{"compound": "GaAl5SbAs5", "space_group": "No. 156", "method": "SevenNet-l3i5 (machine-learned potential)", "E_form [eV/atom]": -0.40}
{"compound": "LaSe2Cl2", "space_group": "No. 12", "method": "rVV10", "E_form [eV/atom]": -1.63}
{"compound": "RbLi2F3", "space_group": "No. 139", "method": "r2SCAN", "E_form [eV/atom]": -3.10}
{"compound": "RbPbI3 (rubidium lead iodide)", "space_group": "No. 62", "method": "PBEsol", "E_form [eV/atom]": -1.18}
{"compound": "MgZnCdO3", "space_group": "No. 1", "method": "SOGGA", "E_form [eV/atom]": -1.65}
{"compound": "TaWGe2Si2", "space_group": "C2/m", "method": "PBEsol", "E_form [eV/atom]": -0.29}
{"compound": "Cs3RbAu2P2", "space_group": "Pm", "method": "MS-PBEl", "E_form [eV/atom]": -0.45}
{"compound": "SnGeHfO6", "space_group": "No. 149", "method": "LAK", "E_form [eV/atom]": -2.47}